Calculated properties

- monoclinic LiH3NI (P21, #4), neutral H monovacancy (V_H) (site 3 of 3), 24-atom simulation cell: PBEsol+D3(BJ) (remark: doubtful: differences from other cells or methods may come from unequal k-meshes, smearings or other settings) largest spin moment on one atom 0.312 μB
- TaNbW4 (P-3m1), (10-10) surface, 11.7 Å film: HSE06 work function 4.19 eV